amorphous ternary oxide containing gallium and zinc in a mole ratio of 2 to 1, Zn atom (neighbours O at 1.93, 1.97 and 2.05 Å; H at 1.63 Å; nearest metal Ga at 2.71 Å; 1.63 Å from the defect) at interstitial H (charge -1; as H on metal; nearest metals Zn at 1.6 Å, Ga at 1.9 Å, Ga at 2.9 Å, Ga at 2.9 Å and Ga at 3.0 Å) by r2SCAN ΔSCF (remark: not checked against measurements; a learned potential made the glass; usually not the lowest form at this charge; without the cell's charged background, about 0.2 eV higher per unit of positive charge) => XPS chemical shift ΔEb of the Zn 2p level relative to its mean in the defect-free film -0.33 eV
In-Ga-Zn oxide (amorphous, 3:2:1 metal atomic ratio), Zn atom (neighbours O at 1.87, 1.91 and 2.03 Å; nearest metal Zn at 3.13 Å; 2.4 Å from the defect) at interstitial H (charge +1; as a hydroxyl; nearest metals Zn at 2.4 Å, In at 2.6 Å, Zn at 2.8 Å, Ga at 3.2 Å and Ga at 3.4 Å) by r2SCAN ΔSCF (remark: not checked against measurements; a learned potential made the glass; without the cell's charged background, about 0.2 eV higher per unit of positive charge) => XPS chemical shift ΔEb of the Zn 2p level relative to its mean in the defect-free film 0.65 eV
amorphous ternary oxide containing indium and zinc in a mole ratio of 2 to 1, Zn atom (neighbours O at 1.94, 1.98, 1.98 and 2.01 Å; nearest metal In at 2.95 Å), quenched, defect-free, sample ID 6 by LAK ΔSCF on r2SCAN geometries (remark: not checked against measurements; a learned potential made the glass) => XPS chemical shift ΔEb of the Zn 2p level relative to its mean in the defect-free film 0.06 eV
amorphous ternary oxide containing gallium and zinc in a mole ratio of 1 to 1, Zn atom (with a share of the trapped electrons; neighbours O at 1.85 and 2.36 Å; nearest metal Ga at 2.39 Å; 1.89 Å from the defect) at an O vacancy (charge 0; the missing O was bonded to 2 Ga and 1 Zn; nearest metals Ga at 1.7 Å, Zn at 1.9 Å, Ga at 2.9 Å, Ga at 3.0 Å and Ga at 3.6 Å) by r2SCAN ΔSCF (remark: not checked against measurements; a learned potential made the glass; includes a lasting rearrangement of the glass) => XPS chemical shift ΔEb of the Zn 2p level relative to its mean in the defect-free film 0.78 eV
amorphous In-Ga-Zn oxide (In:Ga:Zn = 2:1:3), Zn atom (neighbours O at 1.89, 1.91 and 1.99 Å; H at 1.81 Å; nearest metal Ga at 2.96 Å; 1.8 Å from the defect) at an O vacancy holding one H (charge +1; as H on metal; the missing O was bonded to 2 In and 2 Zn; nearest metals Zn at 2.0 Å, In at 2.1 Å, In at 2.4 Å, Zn at 2.5 Å and Zn at 3.5 Å) by r2SCAN ΔSCF (remark: not checked against measurements; a learned potential made the glass; without the cell's charged background, about 0.2 eV higher per unit of positive charge) => XPS chemical shift ΔEb of the Zn 2p level relative to its mean in the defect-free film 0.59 eV
amorphous Ga-Zn oxide (Ga:Zn = 1:5), Zn atom (with a share of the trapped electrons; neighbours O at 1.99, 2.00 and 2.17 Å; nearest metal Ga at 2.44 Å; 1.78 Å from the defect) at an O vacancy holding one H (charge -1; as H on metal; the missing O was bonded to 1 Ga and 3 Zn; nearest metals Ga at 1.6 Å, Zn at 1.8 Å, Zn at 2.1 Å, Zn at 2.7 Å and Ga at 3.2 Å) by r2SCAN ΔSCF (remark: not checked against measurements; a learned potential made the glass; metals trap two of the electrons, and in HSE06 such forms are almost never as stable as charge +1; without the cell's charged background, about 0.2 eV higher per unit of positive charge) => XPS chemical shift ΔEb of the Zn 2p level relative to its mean in the defect-free film 0.04 eV
amorphous ternary oxide containing gallium and zinc in a mole ratio of 1 to 2, Zn atom (neighbours O at 1.81, 1.84 and 2.04 Å; nearest metal Zn at 2.79 Å; 2.12 Å from the defect) at an O vacancy (charge +2; the missing O was bonded to 1 Ga and 3 Zn; nearest metals Zn at 2.1 Å, Zn at 2.3 Å, Zn at 2.5 Å, Ga at 3.1 Å and Zn at 3.3 Å) by r2SCAN ΔSCF (remark: not checked against measurements; a learned potential made the glass; includes a lasting rearrangement of the glass; without the cell's charged background, about 0.2 eV higher per unit of positive charge) => XPS chemical shift ΔEb of the Zn 2p level relative to its mean in the defect-free film 0.74 eV
In-Ga-Zn oxide (amorphous, 1:3:6 metal atomic ratio), Zn atom (neighbours O at 1.92, 1.92 and 2.07 Å; H at 1.68 Å; nearest metal Zn at 2.67 Å; 1.68 Å from the defect) at interstitial H (charge -1; as H on metal; nearest metals Zn at 1.7 Å, Zn at 1.7 Å, Zn at 3.1 Å, Zn at 3.1 Å and Zn at 3.3 Å) by LAK ΔSCF on r2SCAN geometries (remark: not checked against measurements; a learned potential made the glass; usually not the lowest form at this charge; without the cell's charged background, about 0.2 eV higher per unit of positive charge) => XPS chemical shift ΔEb of the Zn 2p level relative to its mean in the defect-free film -0.15 eV
amorphous Al2O3 on amorphous In3GaZn2O8, Zn atom (bonded to 3 O at 1.92 to 2.06 Å, 1 Zn at 2.44 Å and 1 In at 2.95 Å; 1.5 Å from the defect's centre; 5.4 Å into the amorphous In3GaZn2O8 from the interface) at an O vacancy (charge 0; 5.2 Å into the amorphous In3GaZn2O8 from the interface) in a stack by HSE06 ΔSCF (remark: atoms' shifts narrowly missed their lab check; one small model of the interface) => Zn 2p chemical shift from the average binding energy in the bulk-like region of the amorphous In₃GaZn₂O₈ in the absence of the defect 0.11 eV
amorphous HfO₂ on an amorphous In₃GaZn₂O₈ substrate, Zn atom (bonded to 4 O at 1.90 to 2.12 Å; 4.0 Å from the defect's centre; 2.1 Å into the amorphous In3GaZn2O8 from the interface) at an O vacancy with added 2 H (charge +4; 0.7 Å into the amorphous HfO2 from the interface) in a stack by HSE06 ΔSCF (remark: atoms' shifts narrowly missed their lab check; one small model of the interface; includes a wider rearrangement of the stack; the passivant doesn't stay bonded at the defect) => Zn 2p chemical shift from the average binding energy in the bulk-like region of the amorphous In₃GaZn₂O₈ in the absence of the defect 0.62 eV
amorphous In-Ga-Zn oxide (In:Ga:Zn = 1:1:2), Zn atom (neighbours O at 1.96, 1.98 and 2.03 Å; H at 1.73 Å; nearest metal Ga at 2.75 Å; 1.73 Å from the defect) at interstitial H (charge -1; as H on metal; nearest metals Zn at 1.7 Å, In at 2.0 Å, In at 2.8 Å, Zn at 3.1 Å and Ga at 3.4 Å) by r2SCAN ΔSCF (remark: not checked against measurements; a learned potential made the glass; usually not the lowest form at this charge; without the cell's charged background, about 0.2 eV higher per unit of positive charge) => XPS chemical shift ΔEb of the Zn 2p level relative to its mean in the defect-free film -0.05 eV
amorphous In-Ga-Zn oxide (In:Ga:Zn = 1:3:2), Zn atom (neighbours O at 1.95, 1.97, 1.98 and 2.13 Å; nearest metal Ga at 2.95 Å; 2.15 Å from the defect) at interstitial H (charge +1; as a hydroxyl; nearest metals Zn at 2.2 Å, Zn at 2.4 Å, In at 2.6 Å, Zn at 2.6 Å and Ga at 2.9 Å) by LAK ΔSCF on r2SCAN geometries (remark: not checked against measurements; a learned potential made the glass; without the cell's charged background, about 0.2 eV higher per unit of positive charge) => XPS chemical shift ΔEb of the Zn 2p level relative to its mean in the defect-free film 0.39 eV
amorphous SiO₂ on an amorphous InGaZnO₄ substrate, Zn atom (bonded to 4 O at 1.88 to 2.08 Å; 2.0 Å from the defect's centre; 1.1 Å into the amorphous InGaZnO4 from the interface) at an O vacancy (charge +2; 2.2 Å into the amorphous InGaZnO4 from the interface) in a stack by HSE06 ΔSCF (remark: atoms' shifts narrowly missed their lab check; one small model of the interface; includes a wider rearrangement of the stack; an unsure alignment; the defect has rebonded away from its first site) => Zn 2p chemical shift relative to the same atom in the absence of the defect 0.15 eV
amorphous In-Ga-Zn oxide (In:Ga:Zn = 10:1:1), Zn atom (neighbours O at 1.96, 2.04, 2.08, 2.22 and 2.26 Å; nearest metal In at 2.99 Å; 1.74 Å from the defect) at an O vacancy (charge +2; the missing O was bonded to 2 In and 1 Zn; nearest metals Zn at 1.7 Å, In at 2.5 Å, In at 2.6 Å, In at 3.4 Å and In at 3.5 Å) by HSE06 ΔSCF on r2SCAN geometries (remark: not checked against measurements; a learned potential made the glass; without the cell's charged background, about 0.2 eV higher per unit of positive charge) => XPS chemical shift ΔEb of the Zn 2p level relative to its mean in the defect-free film 0.69 eV
amorphous In-Zn oxide (In:Zn = 1:5), Zn atom (neighbours O at 1.93, 1.96, 2.02 and 2.09 Å; nearest metal Zn at 2.74 Å), defect-free, quenched sample 4 by HSE06 ΔSCF on r2SCAN geometries (remark: not checked against measurements; a learned potential made the glass) => XPS chemical shift ΔEb of the Zn 2p level relative to its mean in the defect-free film -0.12 eV
zinc-blende ZnS [F4̄3m, No. 216], pair made of a S monovacancy and a H interstitial, charge +1, atom: Zn with 3 S at 2.25 Å, 2.9 Å from the defect by HSE06 ΔSCF on r2SCAN geometries (remark: such values missed their lab check, which had only other elements) => ΔEB(Zn 2p) relative to the perfect crystal 1.08 eV
In-Ga-Zn oxide (amorphous, 1:1:4 metal atomic ratio), Zn atom (with a share of the trapped electrons; neighbours O at 2.04, 2.05 and 2.11 Å; nearest metal Zn at 2.58 Å; 1.67 Å from the defect) at an O vacancy (charge 0; the missing O was bonded to 3 Zn; nearest metals Zn at 1.6 Å, Zn at 1.7 Å, Zn at 2.1 Å, Zn at 3.0 Å and Zn at 3.0 Å) by r2SCAN ΔSCF (remark: not checked against measurements; a learned potential made the glass) => XPS chemical shift ΔEb of the Zn 2p level relative to its mean in the defect-free film -0.19 eV
amorphous In-Ga-Zn oxide (In:Ga:Zn = 1:4:1), Zn atom (neighbours O at 1.89, 1.89, 1.97 and 2.09 Å; nearest metal Zn at 2.74 Å), defect-free, quenched sample 8 by LAK ΔSCF on r2SCAN geometries (remark: not checked against measurements; a learned potential made the glass) => XPS chemical shift ΔEb of the Zn 2p level relative to its mean in the defect-free film -0.26 eV
reduced-density amorphous InGaZnO₄ (ρ = 4.75 g cm⁻³), nearest metal to an H on metal at an O vacancy holding one H (charge -1; with two electrons trapped on metals) by LAK ΔSCF on r2SCAN geometries (remark: not checked against measurements; a learned potential made the glass; without the cell's charged background, about 0.2 eV higher per unit of positive charge; some sites may ionize in a larger cell; most sites are probably less stable than at charge +1) => average Zn 2p chemical shift at 5 zinc sites from the mean zinc binding energy in the defect-free film -0.16 eV, Zn 2p CLS (min. of 5 Zn sites, site BE minus average Zn BE in the defect-free film) -0.80 eV, Zn 2p chemical shift with respect to the average Zn 2p binding energy in the defect-free film, highest of 5 sites where that atom is zinc 0.27 eV
amorphous In-Zn oxide (In:Zn = 1:2), Zn atom (with a share of the trapped electrons; neighbours O at 1.91 and 1.98 Å; nearest metal Zn at 2.46 Å; 1.92 Å from the defect) at an O vacancy holding one H (charge -1; as H on metal; the missing O was bonded to 5 Zn; nearest metals Zn at 1.8 Å, Zn at 1.9 Å, Zn at 2.1 Å, Zn at 2.2 Å and Zn at 2.3 Å) by HSE06 ΔSCF on r2SCAN geometries (remark: not checked against measurements; a learned potential made the glass; it may ionize in a larger cell; metals trap two of the electrons, and in HSE06 such forms are almost never as stable as charge +1; without the cell's charged background, about 0.2 eV higher per unit of positive charge) => XPS chemical shift ΔEb of the Zn 2p level relative to its mean in the defect-free film -0.41 eV
β-gallium sesquioxide, pair made of a substitutional Ge impurity at the Ga site and a substitutional Zn impurity at the Ga site, charge 0, on the Ga site with 4 O at 1.84 to 1.87 Å, atom: Zn with 4 O at 1.90 to 1.97 Å, part of the defect by PBEsol ΔSCF on r2SCAN geometries (remark: such values missed their lab check, which had only other elements) => Zn 2p XPS chemical shift vs. Zn on the Ga site (q = -1) 0.58 eV
In-Ga-Zn oxide (amorphous, 1:2:1 metal atomic ratio), Zn atom (neighbours O at 1.83, 1.86 and 1.90 Å; nearest metal Ga at 3.10 Å; 2.39 Å from the defect) at an O vacancy (charge +2; the missing O was bonded to 1 In, 1 Ga and 1 Zn; nearest metals Zn at 2.4 Å, Ga at 2.8 Å, In at 2.9 Å, Ga at 3.1 Å and Ga at 3.2 Å) by LAK ΔSCF on r2SCAN geometries (remark: not checked against measurements; a learned potential made the glass; without the cell's charged background, about 0.2 eV higher per unit of positive charge) => XPS chemical shift ΔEb of the Zn 2p level relative to its mean in the defect-free film 0.83 eV